DFT results

1. ordered Ba0.5Sr0.5Ni2Sn (space group P-6m2): r2SCAN ħω_p (intraband, unscreened) 4.75 eV, minimum unscreened ħω_p over polarizations 1.09 eV, position of the lowest plasmon resonance 11.05 eV, solar-weighted absorptance of an optically thick sample 46 %, luminous transmittance T_lum for a 10 nm thin film 36 %, spectral width of the hyperbolic regime 0.53 eV
2. LuPt2Cu3 (space group R3m): r2SCAN ħω_p (intraband, unscreened) 4.14 eV, minimum unscreened ħω_p over polarizations 3.99 eV, localized surface plasmon resonance quality factor −ε1/ε2 at 633 nm 0.22, solar-weighted absorptance of an optically thick sample 37 %, luminous transmittance T_lum for a 10 nm thin film 22 %, spectral width of the hyperbolic regime 0.00 eV
3. V5Mo3 (space group Cmmm): r2SCAN ħω_p (intraband, unscreened) 6.71 eV, minimum unscreened ħω_p over polarizations 6.47 eV, position of the lowest plasmon resonance 11.07 eV, localized surface plasmon resonance quality factor −ε1/ε2 at 633 nm 0.08, solar-weighted absorptance of an optically thick sample 34 %, luminous transmittance T_lum for a 10 nm thin film 16 %
4. Y5InSn2 (space group I4/mcm): r2SCAN ħω_p (intraband, unscreened) 1.64 eV, minimum unscreened ħω_p over polarizations 1.53 eV, position of the lowest plasmon resonance 13.15 eV, localized surface plasmon resonance quality factor −ε1/ε2 at 633 nm 0.03, solar-weighted absorptance of an optically thick sample 50 %, luminous transmittance T_lum for a 10 nm thin film 37 %
5. Hf4RhIn (space group P4/mmm): r2SCAN ħω_p (intraband, unscreened) 3.82 eV, minimum unscreened ħω_p over polarizations 2.23 eV, solar-weighted absorptance of an optically thick sample 45 %, luminous transmittance T_lum for a 10 nm thin film 19 %, mean ε2 over 800–2500 nm (interband only, no Drude term) 26
6. Ir2ZrAl (space group P4/mmm): r2SCAN ħω_p (intraband, unscreened) 6.33 eV, minimum unscreened ħω_p over polarizations 6.01 eV, position of the lowest plasmon resonance 19.68 eV, solar-weighted absorptance of an optically thick sample 45 %, luminous transmittance T_lum for a 10 nm thin film 26 %, spectral width of the hyperbolic regime 0.00 eV
7. CaAg8 (space group I4/mmm): r2SCAN ħω_p (intraband, unscreened) 6.61 eV, minimum unscreened ħω_p over polarizations 6.48 eV, position of the lowest plasmon resonance 3.60 eV, photon-energy span of the clear window above the plasmon 0.00 eV, localized surface plasmon resonance quality factor −ε1/ε2 at 633 nm 2.7, solar-weighted absorptance of an optically thick sample 15 %
8. LaMnCoC2 (space group I-4m2): r2SCAN ħω_p (intraband, unscreened) 2.40 eV, minimum unscreened ħω_p over polarizations 1.56 eV, position of the lowest plasmon resonance 11.73 eV, solar-weighted absorptance of an optically thick sample 47 %, luminous transmittance T_lum for a 10 nm thin film 28 %, spectral width of the hyperbolic regime 0.00 eV
9. ordered Cr3Ga0.5Al0.5 (space group Pm-3): r2SCAN ħω_p (intraband, unscreened) 1.93 eV, position of the lowest plasmon resonance 17.64 eV, solar-weighted absorptance of an optically thick sample 50 %, luminous transmittance T_lum for a 10 nm thin film 22 %, mean ε2 over 800–2500 nm (interband only, no Drude term) 27
10. LaIr3Pd2 (space group P6/mmm): r2SCAN ħω_p (intraband, unscreened) 4.96 eV, minimum unscreened ħω_p over polarizations 4.39 eV, position of the lowest plasmon resonance 10.47 eV, localized surface plasmon resonance quality factor −ε1/ε2 at 633 nm 0.38, solar-weighted absorptance of an optically thick sample 32 %, luminous transmittance T_lum for a 10 nm thin film 17 %
11. Ni7GeSb2P2 (space group I4/mmm): r2SCAN ħω_p (intraband, unscreened) 4.35 eV, minimum unscreened ħω_p over polarizations 1.33 eV, position of the lowest plasmon resonance 18.57 eV, localized surface plasmon resonance quality factor −ε1/ε2 at 633 nm 0.47, solar-weighted absorptance of an optically thick sample 33 %, luminous transmittance T_lum for a 10 nm thin film 22 %
12. Mg8Pt2Si (space group Immm): r2SCAN ħω_p (intraband, unscreened) 5.01 eV, minimum unscreened ħω_p over polarizations 4.58 eV, position of the lowest plasmon resonance 13.27 eV, localized surface plasmon resonance quality factor −ε1/ε2 at 633 nm 0.27, solar-weighted absorptance of an optically thick sample 35 %, luminous transmittance T_lum for a 10 nm thin film 23 %
13. RhPdGe2 (space group P21/m): r2SCAN ħω_p (intraband, unscreened) 3.75 eV, minimum unscreened ħω_p over polarizations 2.72 eV, position of the lowest plasmon resonance 18.77 eV, solar-weighted absorptance of an optically thick sample 48 %, luminous transmittance T_lum for a 10 nm thin film 23 %, spectral width of the hyperbolic regime 0.00 eV
14. Ca2Zn3Ga4Si (space group P-4m2): r2SCAN ħω_p (intraband, unscreened) 5.03 eV, minimum unscreened ħω_p over polarizations 1.60 eV, position of the lowest plasmon resonance 13.46 eV, solar-weighted absorptance of an optically thick sample 39 %, luminous transmittance T_lum for a 10 nm thin film 16 %, spectral width of the hyperbolic regime 0.32 eV
15. Eu2PdSi3 (space group P6/mmm): r2SCAN ħω_p (intraband, unscreened) 2.34 eV, minimum unscreened ħω_p over polarizations 2.18 eV, position of the lowest plasmon resonance 14.55 eV, solar-weighted absorptance of an optically thick sample 55 %, luminous transmittance T_lum for a 10 nm thin film 34 %, spectral width of the hyperbolic regime 0.00 eV
16. Sc2NiIrIn4 (space group Amm2): r2SCAN ħω_p (intraband, unscreened) 3.81 eV, minimum unscreened ħω_p over polarizations 3.39 eV, position of the lowest plasmon resonance 12.94 eV, solar-weighted absorptance of an optically thick sample 44 %, luminous transmittance T_lum for a 10 nm thin film 25 %, spectral width of the hyperbolic regime 0.00 eV
17. Ba2PtAs3 (space group Fmmm): r²SCAN+rVV10 ħω_p (intraband, unscreened) 2.76 eV, minimum unscreened ħω_p over polarizations 1.36 eV, position of the lowest plasmon resonance 11.32 eV, solar-weighted absorptance of an optically thick sample 59 %, luminous transmittance T_lum for a 10 nm thin film 32 %, spectral width of the hyperbolic regime 0.00 eV
18. YZrCu2 (space group P4/mmm): r2SCAN ħω_p (intraband, unscreened) 3.69 eV, minimum unscreened ħω_p over polarizations 2.74 eV, position of the lowest plasmon resonance 12.80 eV, localized surface plasmon resonance quality factor −ε1/ε2 at 633 nm 0.09, solar-weighted absorptance of an optically thick sample 44 %, luminous transmittance T_lum for a 10 nm thin film 36 %
19. LiPdPtGa (space group I-4m2): r2SCAN ħω_p (intraband, unscreened) 6.96 eV, minimum unscreened ħω_p over polarizations 5.90 eV, position of the lowest plasmon resonance 17.63 eV, localized surface plasmon resonance quality factor −ε1/ε2 at 633 nm 0.59, solar-weighted absorptance of an optically thick sample 32 %, luminous transmittance T_lum for a 10 nm thin film 31 %
20. Y2AgGa (space group Amm2): r2SCAN ħω_p (intraband, unscreened) 3.24 eV, minimum unscreened ħω_p over polarizations 2.30 eV, position of the lowest plasmon resonance 12.67 eV, localized surface plasmon resonance quality factor −ε1/ε2 at 633 nm 0.39, solar-weighted absorptance of an optically thick sample 43 %, luminous transmittance T_lum for a 10 nm thin film 38 %
21. Y2Sc3S6 (space group C2/m): r2SCAN ħω_p (intraband, unscreened) 4.25 eV, minimum unscreened ħω_p over polarizations 3.84 eV, position of the lowest plasmon resonance 2.07 eV, photon-energy span of the clear window above the plasmon 0.00 eV, localized surface plasmon resonance quality factor −ε1/ε2 at 633 nm 0.21, solar-weighted absorptance of an optically thick sample 54 %
22. AgZn2Al6 (space group C2/c): r2SCAN ħω_p (intraband, unscreened) 7.07 eV, minimum unscreened ħω_p over polarizations 6.46 eV, position of the lowest plasmon resonance 14.39 eV, localized surface plasmon resonance quality factor −ε1/ε2 at 633 nm 1.9, solar-weighted absorptance of an optically thick sample 12 %, luminous transmittance T_lum for a 10 nm thin film 10 %
23. YRh2GeSi (space group I4mm): r2SCAN ħω_p (intraband, unscreened) 4.20 eV, minimum unscreened ħω_p over polarizations 3.57 eV, position of the lowest plasmon resonance 15.09 eV, localized surface plasmon resonance quality factor −ε1/ε2 at 633 nm 0.08, solar-weighted absorptance of an optically thick sample 43 %, luminous transmittance T_lum for a 10 nm thin film 31 %
24. LaCoNiP2 (space group I-4m2): r2SCAN ħω_p (intraband, unscreened) 4.03 eV, minimum unscreened ħω_p over polarizations 3.89 eV, position of the lowest plasmon resonance 16.26 eV, localized surface plasmon resonance quality factor −ε1/ε2 at 633 nm 0.05, solar-weighted absorptance of an optically thick sample 46 %, luminous transmittance T_lum for a 10 nm thin film 35 %